First-principles data

Compound, Symmetry, System, Functional, Remark, Result, lab value
PdPt5Ag2 intermetallic, "Immm, orthorhombic", "+1.6% uniaxial strain along [001], other dimensions held", DFT-LDA, -, density of states within about 0.2 eV of the Fermi level 0.996 states/eV per atom, -
YZnSbS, "R-3m, rhombohedral", -, HLE17, -, computed band gap 0.42 eV, -
TaAu intermetallic, "P4/nmm, tetragonal", -1.2% uniaxial strain along [100], AM05, -, density of states within about 0.2 eV of the Fermi level 0.791 states/eV per atom; mean Fermi velocity 5.002 10⁵ m/s, -
Zn5Se3STe, Cm, -, r2SCAN meta-GGA, -, longitudinal speed of sound in a polycrystal 4.465 km/s; transverse speed of sound in a polycrystal 2.402 km/s; elastic Debye temperature 280.2 K, -
HfO2, P42/nmc, at 2.5 GPa, HSE06+BSE, -, refractive index at 589 nm with excitons 2.298, HfO2 (phase not stated) at ambient pressure: refractive index = 1.95 (infrared)
La2AsTe, "P4/mmm, tetragonal", -, MS0, -, density of states within about 0.2 eV of the Fermi level 0.378 states/eV per atom; mean Fermi velocity 6.962 10⁵ m/s, -
La2RhNiB2N2, P-4m2, -, DFT (PBEsol), -, bulk modulus 176 GPa, -
SiS2, "Pna2_1, orthorhombic", -, r2SCAN meta-GGA, -, lowest optical phonon at the zone centre (negative if imaginary) 95.18 cm⁻¹; mean electronic relative permittivity 4.959; long-wavelength refractive index (mean over directions) 2.227, -
La2VNiO6 (lanthanum vanadium nickel oxide), "R-3, rhombohedral", -, DFT (PBEsol), not the ground state; doubtful, largest spin moment on one atom 1.401 μB, -
Cd4HgZnSe6 (cadmium mercury zinc selenide), "P3m1, trigonal", -, MACE-MPA-0 (machine-learned potential), -, lowest optical phonon at the zone centre (negative if imaginary) 18.82 cm⁻¹, -
Li7TaO6 (lithium tantalum oxide), "R3, rhombohedral", -1.5% biaxial strain in the (11-20) plane, r2SCAN+SOC, -, "energy relative to the unstrained cell 2.580 meV/atom; mean in-plane stress, positive in tension -3.031 GPa", -
ordered AlP0.2Sb0.8, "R3m, rhombohedral", -, rMS-RPBEl, -, hole mass (harmonic mean over directions) 0.237 m_e, -